First-principles data

With RPBE, we obtain for carbon at the coincidence-lattice interface of iridium (111) with the nitrogen-terminated (111) face of TiN (1 solute per 1.02 nm², 16:13 surface unit cell match, twist angle 13.9°, TiN strain 0.8% and 0.8%) (remark: not checked against measurements; an idealized interface, with no sites tried inside the TiN) a segregation energy from an interstitial site in bulk Ir (negative if bound) (most stable site) of -1.95 eV.